formula, case, functional, remark, result
"bare α-SiO2 (quartz) (0001), siloxane-closed", "one impact of a neutral 25 eV Ar atom, incident along the normal, aimed at a point 0.1 Å from the highest Si atom, on a line that passes 1.57 Å from O at the top and 1.51 Å from O 0.1 Å below the top, slab at 0 K, depths below the host's highest atom, negative above it", r2SCAN molecular dynamics, "one trajectory, not a mean", projectile depth at 57.5 fs -1.48 Å; projectile depth at 74 fs -2.08 Å
amorphous HfO2 surface at a coverage of 6.7 OH per nm², "surface O atom (bonded to 2 H and Hf; donating 2 H bonds to O; 1.5 Å below the adsorbate-free surface's top heavy atom) beside adsorbed atomic S, surface concentration Γ = 0.84 nm⁻²", r2SCAN ΔSCF on r2SCAN+rVV10 geometries, "its lab check passed, but had no case like this; one small patch, and a learned potential made the glass; a bond of the surface opens", "O 1s core-level binding energy (CLBE, from the surface's pre-adsorption vacuum level, aligned to one measured peak) 538.05 eV; XPS chemical shift of O 1s from the substrate component 3.70 eV; O 1s initial-state shift vs. the substrate line 2.06 eV; final-state contribution to the O 1s core-level shift relative to the substrate peak 1.64 eV"